DFT results

We ran r2SCAN meta-GGA on Ni3ZnGa2 (P4/mmm, #123) and found that its bulk elastic modulus is 174 GPa.